Computed values

According to vdW-DF, the (110) face of iron metagermanate clinopyroxene (13.0 Å film) (remark: doubtful: it includes the strain energy of another functional's geometry) has a γ_surf of 0.72 J m-2.
According to HSE06, the (010) face of Cd1 Mg2 O3 in #9 (5.0 Å film) has an ionisation energy of 6.18 eV.
According to GGA-PBEsol, a slab cut parallel to the (001) plane of Cr1 Hf1 P1 (about 8 Å thick, with Nb for the outermost Hf) (remark: doubtful) has an electronic density of states near the Fermi level (within about 0.2 eV) of 0.837 states/eV per atom, a spin polarization near the Fermi level of 3.30 % and a max. atomic spin moment ms of 1.224 μ_B.
At the GGA-PBEsol level, a Sn_Al center (next to 8 Al, 2 Cu and 2 Ti) in Ag1 Al9 Cu1 Ti1 in #99 (1 in 36) shows an electronic density of states near the Fermi level (within about 0.4 eV) of 0.379 states/eV per atom.